We ran r2SCAN ΔSCF on HSE06+D3(BJ) geometries on a Se atom (bonded to 3 W at 2.50 Å; 3.5 Å from the defect's centre; 1.4 Å into the monolayer WSe2 from the other interface) at a Se vacancy (charge -1; spin moment 1 μB; 1.6 Å into the monolayer WSe2 from the interface) in a stack of amorphous HfO₂ film on a monolayer of WSe₂ (remark: atoms' shifts narrowly missed their lab check; one small model of the interface; the mean of any spin-split line) and found that its Se 3d BE shift with respect to the mean line of pristine 1L WSe₂ is -0.54 eV.

When a C atom (in C2H5Zn; bonded to 2 H, C and Zn) of the adsorbed product of the step O-H* + ZnEt2 → O-ZnEt* + C2H6 on hydroxylated bixbyite Y2O3(111), with 3.1 bridging OH per nm² (coverage 0.52 per nm²) is calculated with r2SCAN+rVV10 (remark: the product may have lower forms), the smallest bonded C–H distance is 1.09 angstrom, the longest C–H bond length is 1.10 angstrom, the r(C-C) is 1.53 angstrom, the C–Zn bond length is 1.95 angstrom and the height along the surface normal, measured from the adsorbate-free slab's topmost heavy atom is 2.7 angstrom.

We ran rev-vdW-DF2 on CH₂CHC* → CHCHC* + H* on Al/Cu-terminated η2-CuAl(001) (axes b < c < a) (remark: not checked against measurements) and found that its ΔEr (each adsorbed species calculated separately) is 0.56 eV.

We ran r2SCAN on GB diffusion of Mg in the Σ5 (210)[001] symmetric tilt GB of fcc Rh (remark: this method missed its lab check) and found that its energy of substitutional Mg relative to the lowest-energy Mg configuration there is 0.00 eV, its relative stability of the Mg_Rh–V_Rh pair (energy above the most stable Mg state there) is 0.58 eV and its E(Mg interstitial or interstitialcy) − E(most stable Mg state there) is 1.11 eV.

We ran r2SCAN with half a core hole on an O atom (neighbours Ga at 1.84 Å (which has 4 O), Ga at 1.90 Å (5 O), Ga at 1.98 Å (6 O)) in amorphous indium gallium oxide with an atomic In:Ga ratio of 1:5 (sample 1, generated by quenching, no defect introduced, smeared by 1 eV, energy axis anchored to the peak position measured for ZnO) (remark: not checked against measurements; a learned potential made the glass) and found that its X-ray absorption cross-section σ at O K-edge peak 1 of 3 is 1.05 Mb, its O K-edge XAS peak cross-section (peak 2 of 3) is 0.86 Mb and its O K-edge XANES intensity at the top of peak 3 of 3 (as a cross section) is 1.08 Mb.

We ran r2SCAN+rVV10 with HSE06 band edges on nickel in an interstitial position in ordered InAs₀.₂₅P₀.₇₅ in P4̄3m (ordered alloy, chemical potentials referenced to the elemental phases) (remark: a lower state may be missing; not checked against measurements) and found that its formation energy for EF in the middle of the band gap is 1.36 eV and its ground-state defect charge for EF − EV = Eg/2 is 0.00 e.

When CH₃-for-S substitution in a suspended 2H-MoS₂ monolayer is calculated with HSE06 (remark: the same atoms are lower as another defect; a charge is only barely stable; such values missed their lab check), the acceptor ionization energy (0/-1) is 2.09 eV, the (0/-1) charge transition level below the CBM is 0.13 eV and the (0/-1) transition level referenced to vacuum is -4.29 eV.

We ran rev-vdW-DF2 on the band of the rock of CH3 bonded to Si (mixed with the wag of SiH2 bonded to C and Ge; 2 modes per cell) at the reacting site after the step SiH3CH3(g) → SiH2CH3* + H* (at two bonded surface atoms (bare Ge and bare Ge)) on otherwise H-covered Si(110) (1.3 nm² cell) (remark: not checked against measurements; the product may have lower forms) and found that its integrated IR absorption intensity per cell, polarised along the surface normal is 100 km/mol.